DFT results

- In on Ti's site in amorphous Ti35Al15N50, mean over sites: r2SCAN (remark: a learned potential made the glass) Bader charge of In 1.06 e, Bader volume of In 16.1 Å³, magnetic moment of In 0 μB, distance from In to its nearest atom 2.14 Å
- bixbyite In₂O₃ (Ia-3), Mo–Ga defect pair (MoIn–GaIn), charge +3, on the In site with 6 O at 2.13 to 2.23 Å: r2SCAN Bader charge of In (one atom 4.6 Å from the defect's centre) 1.95 e, Bader charge of In (one atom 4.8 Å from the defect's centre) 1.94 e
- cubic Ni₃Si (Pm-3m), one added atom of indium, having taken the site of one Ni, which it pushed off: r2SCAN Bader charge of In 0.63 e, magnetic moment of In 0.01 μB, relaxation volume 28.8 Å³, shortest In-Ni distance 2.54 Å, shortest In-Si distance 2.71 Å
- bare In0.5Ga0.5As(110), surface In atom (bonded to 3 As, and to Cl of the adsorbate; 0.5 Å below the adsorbate-free surface's top heavy atom) beside intact adsorbed MoO2Cl2, coverage 0.69 per nm²: r²SCAN on r²SCAN+rVV10 geometries (remark: the alloy is an ordered stand-in) Bader charge of In (ground state) 0.83 e, Bader charge of In (with the core hole, counting its charge) 0.93 e